With RPBE on rescaled r²SCAN geometries, we obtain for the V_Al–Cl complex in Al₃Ni₂ (#164) (lowest among the symmetry-inequivalent Al sites, Cl coordinated by 3 Al + 1 Ni, host Ni relaxed off ideal positions) (remark: not checked against measurements; the lowest interstitial has a host atom off its site, which may take a high barrier to reach; in the undisturbed crystal it would dissolve less, bind to vacancies much more strongly and perhaps move faster; includes the vacancy's move to another kind of site) an interstitial Cl–vacancy binding energy without zero-point correction (positive = attractive) of 2.17 eV and a Cl–vacancy binding energy (relative to interstitial Cl, positive for attraction, with r2SCAN ZPE correction) of 2.17 eV.

With r²SCAN+rVV10 on rescaled r²SCAN geometries, we obtain for chlorine trapped by the vanadium vacancy in AlV₂C (#194) (Cl coordinated by 3 V, one Al displaced from its lattice site onto the V sublattice) (remark: not checked against measurements) an interstitial Cl–vacancy binding energy without zero-point correction (positive = attractive) of 3.62 eV and a Cl–vacancy binding energy (relative to interstitial Cl, positive for attraction, with r2SCAN ZPE correction) of 3.63 eV.

Calculations on the V_Co–Cl complex in CoSi (#198) (Cl coordinated by 5 Si and 2 Co) with r²SCAN+rVV10 on rescaled r²SCAN geometries (remark: not checked against measurements; the small cell strains the interstitial, raising its energy) yield an interstitial Cl–vacancy binding energy without zero-point correction (positive = attractive) of 3.76 eV and a Cl–vacancy binding energy (relative to interstitial Cl, positive for attraction, with r2SCAN ZPE correction) of 3.79 eV.

Calculations on Cl trapped at a vacancy of Mo in MoSi2 (I4/mmm) (Cl next to 5 Si) with PBEsol on rescaled r²SCAN geometries (remark: not checked against measurements) yield an interstitial Cl–vacancy binding energy without zero-point correction (positive = attractive) of 5.54 eV and a Cl–vacancy binding energy (relative to interstitial Cl, positive for attraction, with r2SCAN ZPE correction) of 5.55 eV.

With PBEsol on rescaled r²SCAN geometries, we obtain for the V_Ti–Cl complex in TiB₂ (#191) (Cl coordinated by 6 B and 2 Ti) (remark: not checked against measurements) an interstitial Cl–vacancy binding energy without zero-point correction (positive = attractive) of 7.05 eV and a Cl–vacancy binding energy (relative to interstitial Cl, positive for attraction, with r2SCAN ZPE correction) of 7.09 eV.